Simulation summary

## ordered Mg0.5Hg0.25Cd0.25S [I-42m, tetragonal]
r2SCAN+rVV10, quasi-harmonic to first order results
mean linear CTE (300–1000 K, r2SCAN): 4.8 10⁻⁶/K
(∂P/∂T)_V at 300 K (r2SCAN): 0.71 MPa/K
r2SCAN-calculated mean Grüneisen constant at 300 K: 0.45
α_V/3 at 300 K (r2SCAN): 3.9 10⁻⁶/K

## Sb3Te2 [R-3m, rhombohedral]
r2SCAN+rVV10, quasi-harmonic to first order results
mean linear CTE (300–1000 K, r2SCAN): 17.0 10⁻⁶/K
(∂P/∂T)_V at 300 K (r2SCAN): 2.00 MPa/K
r2SCAN-calculated mean Grüneisen constant at 300 K: 1.52
direction-averaged linear CTE at 300 K (r2SCAN+rVV10): 16.66 10⁻⁶/K

## alpha-germanium monotelluride [R3m, rhombohedral]
r2SCAN+rVV10, quasi-harmonic to first order results
mean linear CTE (300–1000 K, r2SCAN): 14.0 10⁻⁶/K
(∂P/∂T)_V at 300 K (r2SCAN): 1.40 MPa/K
Grüneisen parameter γ at 300 K (r2SCAN+vdW): 0.939
α_V/3 at 300 K (r2SCAN): 13.9 10⁻⁶/K
experiment: linear thermal expansion coefficient = 23 10⁻⁶/K (298 K)

## Nb3Te4S2 [C2/m, monoclinic]
r2SCAN+rVV10, quasi-harmonic to first order results
mean linear CTE (300–1000 K, r2SCAN): 17.5 10⁻⁶/K
(∂P/∂T)_V at 300 K (r2SCAN): 1.41 MPa/K
r2SCAN-calculated mean Grüneisen constant at 300 K: 0.90
α_V/3 at 300 K (r2SCAN): 16.8 10⁻⁶/K